Simulation summary

Q: What does r2SCAN on HSE06 geometries give for a copper–scandium defect pair (Cu_{i}–Sc_{Hf}) in m-HfO2 (charge +1, spin 1/2, about C1 symmetry, nucleus: Cu with 4 O at 1.90 to 1.93 Å, 1 Sc at 2.51 Å and 1 Hf at 2.59 Å, part of the defect and with the most spin) (remark: transition-metal guests' couplings missed their lab check; the orbital term is left out, and may be large)?
A: The axial hyperfine parameter b of copper-63 (A∥ = a_iso + 2b) is -228 MHz.